wurtzite Al0.83Sc0.17N with In on 4.17% of the cation sites (stress-free, one quasi-random Al38Sc8In2N48 cell, lowest unconstrained path found for polarization reversal in 48 formula units) was studied in r2SCAN+rVV10 (remark: not checked against measurements), where its ferroelectric switching barrier equals 78.7 meV per formula unit.
Within r2SCAN+rVV10, Al0.67Sc0.33N, layered hexagonal, buckling suppressed by constraint, Y dopant on 8.33% of cation sites (0 GPa, Al28Sc16Y4N48 quasirandom supercell, single configuration) is found to have an effective coordination number of N of 4.4 and an average length of bonds to N of 2.039 Å.
O vacancy in amorphous In–Ga–Zn–O with a cation ratio In:Ga:Zn of 4:2:3 (168-atom cell, configuration 2) was studied in HSE06 + transition-state theory with r2SCAN prefactors (remark: a learned potential made the glass; not checked against measurements), where its common logarithm of the defect's diffusion coefficient in cm² s⁻¹, charge state +2, 100 °C equals -17.0, its common logarithm of the defect's diffusion coefficient in cm² s⁻¹, charge state +2, 200 °C equals -13.6, its common logarithm of the defect's diffusion coefficient in cm² s⁻¹, charge state +2, 300 °C equals -11.4 and its common logarithm of the defect's diffusion coefficient in cm² s⁻¹, charge state +2, 400 °C equals -9.9.
Within HSE06-D3(BJ)//r2SCAN+rVV10, the reaction ZnCl2(PEt3)* + PEt3(g) → ZnCl2(PEt3)2* at a top Zn atom (originally bonded to 3 O) on wurtzite-type ZnO(10-10), clean surface (1.34 nm² slab cell) (remark: not checked against measurements; a state may be metastable) is found to have a reaction energy of ligand uptake of -1.42 eV.
Within RPBE + Boltzmann transport, Ru2NbAl (space group Fm-3m) (remark: the same calculation in r2SCAN missed its lab check; it has a gap in HSE06, so may be no metal) is found to have an intrinsic (phonon-limited) resistivity ρ at 295 K of 37.0 μΩ-cm, an intrinsic (phonon-limited) resistivity ρ at 373 K of 45.7 μΩ-cm and an intrinsic (phonon-limited) resistivity ρ at 673 K of 70.1 μΩ-cm.
An O atom (bonded to 1 Ga and 3 Zn; 3.30 Å from the defect) at an O vacancy (charge 0; the missing O was bonded to 2 Ga and 1 Zn; nearest metals Ga at 1.4 Å, Zn at 1.4 Å, Ga at 2.1 Å, Zn at 3.5 Å and Zn at 3.6 Å) in a-InGaZnO4 obtained at a quenching rate of 3 K ps⁻¹ was studied in r2SCAN (remark: not checked against measurements; a learned potential made the glass; with the core hole its sign may differ), where its initial-state chemical shift of the O 1s binding energy from its mean in the defect-free film equals 0.09 eV and its initial-state O 1s core-level binding energy shift relative to the same atom in the defect-free structure equals -0.25 eV.
the aqueous conversion of [Si(C2H3O2)(OH)3] (tetrahedral, singlet, ligand bound by 1 carboxyl O) to [Si(C2H3O2)(OH)3(H2O)] (trigonal bipyramidal, singlet, ligand bound by 1 carboxyl O) (balanced by liquid water; ligand, in any protonation state: acetate) was studied in ωB97M-V/SMD//B3LYP-D4 with no outer waters (remark: not checked against measurements), where its standard Gibbs energy difference (products − reactants) at 25 °C equals 37.5 kJ/mol.
Within r2SCAN, the Sc atom adsorbed on the Al/Sc-terminated (111) surface of L1_2 Al3Sc (unreconstructed) (remark: not checked against measurements) is found to have an E_form^eff (T = 300 °C, vs. bulk crystal at exact stoichiometry) of 1.62 eV.
the gas-phase dissociative electron attachment e⁻ + BCl2(NEt2) → BCl2 + NEt2⁻ was studied in r2SCAN-D4//ωB97X-D3(BJ) (remark: not checked against measurements), where its thermochemical threshold Eth(0 K) equals 4.34 eV.
Within PBEsol ΔSCF on r2SCAN+rVV10 geometries, a surface Mg atom (bonded to 5 O, and to N of the adsorbate; 0.2 Å above the adsorbate-free surface's top heavy atom; one of 3 alike) beside intact adsorbed Hf(NMe2)4 on bare MgO(100) (coverage 0.71 per nm²) (remark: its lab check passed, but had no case like this) is found to have a Mg 2p3/2 binding energy shift relative to the substrate peak of 0.34 eV.
Within RPBE, Ge (space group Fd-3m, cubic) (under uniaxial compression along [111], all other stress components relaxed) is found to have a σ_true (compression positive) at compressive strain ε = 0.8% of 0.91 GPa, a σ_true (compression positive) at compressive strain ε = 2% of 2.39 GPa, a σ_true (compression positive) at compressive strain ε = 4% of 4.93 GPa, a σ_true (compression positive) at compressive strain ε = 6% of 7.45 GPa, a σ_true (compression positive) at compressive strain ε = 8% of 9.85 GPa and a σ_true (compression positive) at compressive strain ε = 10% of 12.3 GPa.
Within PBE0-D3(BJ)//ωB97X-D3(BJ), gaseous SiCl(NH2)2 (name: diamidochlorosilicon) (remark: not checked against measurements) is found to have an ionisation energy (vertical) of 7.84 eV, an AIE of 6.26 eV, a vertical electron affinity (VEA) of 0.56 eV, an adiabatic electron affinity EA_ad of 1.42 eV and a negative-ion vertical detachment energy of 2.64 eV.
Within PBE0-D3(BJ)//ωB97X-D3(BJ), gaseous RuH(PF3)4 (name: hydridotetrakis(trifluorophosphine)ruthenium) (remark: not checked against measurements) is found to have an ionisation energy (vertical) of 8.12 eV, an AIE of 7.30 eV, a vertical electron affinity (VEA) of 2.36 eV, an adiabatic electron affinity EA_ad of 3.37 eV and a negative-ion vertical detachment energy of 4.57 eV.
The reaction CH3(g) + H* → CH4(g) (abstraction by a radical) at a surface C atom on H-covered (000-1) surface of 4H-SiC (in-plane supercell area 0.98 nm²) was studied in r2SCAN+rVV10, where its d(C–H) at the TS (bond formed) equals 1.42 Å, its d(C–H) at the TS (bond cleaved) equals 1.28 Å and its lower limit of the transition-state imaginary frequency equals 1317 cm^-1.
Within CCSD(T)//ωB97X-D3(BJ), the gas-phase dissociation CBrI3 → CBrI2 + I (remark: not checked against measurements) is found to have a bond dissociation energy at 0 K of 1.58 eV.
Trimethoxy(phenyl)silane adsorbed on methyl-terminated amorphous SiO2 with residual OH (2.8 Si-CH3 and 1.4 OH per nm²), a model of SiOCH (in-plane cell area 1.45 nm²) was studied in transition-state theory on r2SCAN+rVV10 (remark: not checked against measurements; one patch of a glass that a learned potential made; the slab may have a lower form), where its molecular desorption activation energy from the local Arrhenius slope at 250 °C equals 1.01 eV, its log10 A (s⁻¹), molecular desorption, 250 °C equals 19.7, its log10 of the rate constant for non-dissociative desorption in s⁻¹ at 150 °C equals 7.6, its log10 of the rate constant for non-dissociative desorption in s⁻¹ at 250 °C equals 9.9, its log10 of the rate constant for non-dissociative desorption in s⁻¹ at 350 °C equals 11.5 and its log10 of the rate constant for non-dissociative desorption in s⁻¹ at 450 °C equals 12.6.
the reaction PH2* → PH* + H* on Si-terminated IrSi(011) (axes b < a < c) was studied in RPBE//rev-vdW-DF2 (remark: not checked against measurements), where its reaction energy E_rxn, non-interacting separate adsorbates equals -0.06 eV.
Within one-shot HSE06 on r2SCAN+rVV10 orbitals and geometries, a substrate-free Hf0.5Zr0.5O2 film 5 cation layers thick, cut parallel to the (111) plane of the non-polar Pbcn crystal (indices defined for lattice constants 4.9, 5.7, 5.2 Å, hafnium and zirconium occupying alternate planes, double-sided adsorption with 4 H2O per side in a 48 Å² cell) (remark: not checked against measurements; some molecules are loosely bound and turn easily; sensitive to the arrangement of H) is found to have an ionization potential change ΔI compared with the bare slab (bulk valence band top to vacuum level, both faces averaged) of -0.72 eV.
AlN in the flat-layer P6_3/mmc-type hexagonal structure (planarity imposed), with Mg on 25% and Ti on 25% of cation sites (0 GPa, Al24Mg12Ti12N48 quasirandom supercell, single configuration) was studied in r2SCAN+rVV10 (remark: not checked against measurements), where its relative energy with respect to the wurtzite phase equals 13.0 meV per formula unit.
the gas-phase dissociative ionization e⁻ + WOF4(NHMe2) → WOF4 + HNMe2⁺ + 2 e⁻ was studied in ωB97M-V//ωB97X-D3(BJ) (remark: not checked against measurements), where its thermochemical threshold Eth(0 K) equals 9.44 eV.
An O atom (bonded to 2 In and 1 Ga; 3.05 Å from the defect) at an O vacancy (charge 0; the missing O was bonded to 2 In and 1 Ga; nearest metals In at 1.7 Å, In at 1.7 Å, Ga at 2.6 Å, Ga at 3.1 Å and Ga at 3.3 Å) in amorphous indium gallium oxide with an atomic In:Ga ratio of 2:1 was studied in LAK on r2SCAN geometries (remark: such values missed their lab check; a learned potential made the glass; it may ionize in a larger cell), where its oxygen-17 quadrupolar coupling C_Q equals 5.54 MHz.
The reaction O-H* + HfCpCl3 → O-Hf(C5H5)Cl2* + HCl (HfCpCl3 = trichloro(cyclopentadienyl)hafnium) on TiN(111) terminated by a full O overlayer where the next N plane would sit, with one H per three O (0.93 nm² supercell, gas pressure 10 Pa) was studied in transition-state theory on rev-vdW-DF2//r2SCAN+rVV10 (remark: this method missed its lab check on sticking probabilities; a lower path may exist; other bonds change too), where its Arrhenius activation energy for reaction from the adsorbed state (250 °C) equals 0.73 eV, its log10 of the surface reaction rate constant relative to the adsorbed state, k in s⁻¹, T = 250 °C equals 4.8, its decadic logarithm of the reverse reaction rate constant, k in s⁻¹, at 250 °C equals 2.2 and its base-10 logarithm of the reactive sticking coefficient, 250 °C equals -6.3.
An In atom (bonded to 5 O and 1 H; to 6 O without the defect; 1.90 Å from the defect) at an O vacancy holding two H (charge 0; as two H on metals; the missing O was bonded to 2 In, 1 Ga and 1 Zn; nearest metals Ga at 2.0 Å, In at 2.4 Å, Zn at 2.4 Å, In at 2.5 Å and In at 3.2 Å) in amorphous In-Ga-Zn-O (In:Ga:Zn = 4:1:1) was studied in HSE06 on r2SCAN geometries (remark: such values missed their lab check, which had only other elements; a learned potential made the glass), where its C_Q(¹¹⁵In) equals 184 MHz.
the aqueous conversion of [WO(C6H4O2)(OH)2(H2O)] and C6H6O2 into [WO(C6H4O2)(C6H5O2)(OH)] with elimination of 2 H2O (ligand, in any protonation state: catecholate) was studied in LC-ωPBE-D3(BJ)/SMD//B3LYP-D4 with no outer waters (remark: not checked against measurements, and ωB97M-V/SMD's mean absolute error on binding constants is 8.1 log units), where its decadic logarithm of Keq at 25 °C equals 0.8.
decomposition of adsorbed CCC to adsorbed C2 and adsorbed atomic carbon on Si-terminated NbSi2(10-12) was studied in r2SCAN+rVV10//rev-vdW-DF2 (remark: the same calculation in rev-vdW-DF2 missed its lab check; the surface itself rearranges; the saddle has no imaginary mode on a rigid slab; the barrier may be too low, as DFT didn't follow the whole path), where its transition-state energy relative to the adsorbed reactant equals 2.19 eV.
Within scalar-relativistic r2SCAN, an isolated pair of neutral Ti and Pb atoms (lowest electronic state found, positive if the Pb end is positive) is found to have a dipole moment at R = 1.3 Å of -6.26 D, a dipole moment at R = 1.4 Å of -3.46 D, a dipole moment at R = 1.5 Å of -2.85 D, a dipole moment at R = 1.6 Å of -2.56 D, a dipole moment at R = 1.8 Å of -1.79 D and a dipole moment at R = 2 Å of -2.87 D.
Within HSE06 ΔSCF on r2SCAN+rVV10 geometries, a C atom (bonded to 3 H and C; C-C 1.52 Å) of gaseous (2,4-dimethylpentadienyl)(ethylcyclopentadienyl)ruthenium (Ru(EtCp)(dmpd)) (isolated molecule) (remark: its lab check passed, but lacked some of these elements) is found to have a C 1s CEBE (vs. vacuum, calibrated to one measured line) of 290.23 eV and an EB(C 1s) − EB(C 1s of C bonded to 4 H in gas-phase CH4) of -0.61 eV.
The initial uptake of bis(ethylcyclopentadienyl)ruthenium after the inhibitor (dimethylamino)trimethylsilane (100 Pa; a layer with a one-molecule gap in each cell wherever it stays, which leaves SiOCH with none) on bare Co(0001) versus methylated amorphous SiO2 (a model of SiOCH), with 2.8 Si-CH3 and 1.4 OH per nm² (precursor at 10 Pa) was studied in transition-state theory on rev-vdW-DF2//r2SCAN+rVV10 (no better than guessing on published processes) (remark: this method missed its lab check on sticking probabilities; first steps on ideal surfaces, not a film's selectivity; one patch of a glass that a learned potential made; the slab may have a lower form; this approach missed its lab check on selectivity; uptake on Co(0001) is rough; uptake on SiOCH may be too high), where its log10 of the uptake selectivity for Co(0001) over SiOCH (ratio of rates) at 250 °C equals 16.6 and its log10 of the uptake selectivity for Co(0001) over SiOCH (ratio of rates) at 350 °C equals 13.3.
the reaction CH3CH2C(O)CHCHCHCH* → CH3CHC(O)CHCHCHCH* + H* on Ni(111) was studied in harmonic transition-state theory on RPBE//rev-vdW-DF2 (remark: close to its periodic image, so may depend on the cell's size), where its log10 of the reverse rate coefficient in s⁻¹ per surface site at 300 °C, for unit coverages of the reacting species equals 8.7.
Within LC-ωPBE-D3(BJ)/SMD//B3LYP-D4, splitting of Si(OH)2F–CH3 (a cluster mimicking low-k organosilica) at the Si–C bond by HF2⁻ under aqueous conditions (3 extra explicit H2O, [etchant] = 1 M, associative alternative to the lowest pathway found) (remark: this method missed its lab check) is found to have an overall free-energy barrier ΔG‡ (25 °C, largest climb from the reactants or any earlier minimum) of 150.4 kJ/mol.
an O vacancy with added H near the interface of amorphous Al2O3 on amorphous InGaZnO4 (1.2 Å into the amorphous Al2O3 from interface 1) was studied in TASK (remark: one site in one model; a metastable level in HSE06; the passivant doesn't stay bonded at the defect; includes a wider rearrangement of the stack; the same calculation in HSE06 missed its lab check), where its (+2/+1) charge transition level above the VBM of amorphous InGaZnO4 equals 1.18 eV.
The reaction SiH4(g) + Cl* → H* + SiH3Cl(g) (exchange with a surface group; the two bonds swap partners) at a surface Si atom that is rebonded to a step on stepped Cl-covered Si(001)-(2×1) with SB steps of the rebonded type (in-plane supercell area 4.73 nm²) was studied in ωB97M-V//r2SCAN+rVV10 with a CCSD(T) cluster correction (remark: not checked against measurements), where its activation barrier relative to the adsorbed state equals 1.83 eV, its ETS − E(separated reactants) equals 1.51 eV, its ΔE‡_rev (adsorbed products) equals 1.74 eV and its energetic span δE, max(Ej − Ei) with state j after state i, desorption included equals 1.83 eV.